| Formula | Case | Method | Remark | Energetically favored charge state with EF at the VBM of germanium [e] | Equilibrium charge state at EF = EC in Ge [e] |
|---|---|---|---|---|---|
| interstitial hydrogen near the interface between Al2O3 and Ge(001) | 7.0 Å deep on the Ge side of interface 2, lower Ge(001)/Al2O3, 2 Ge bonds at q = +1, 1 Ge bonds at q = -1 | DFT-HSE06 | one site in one model; shallow levels aren't counted | 1 | -1 |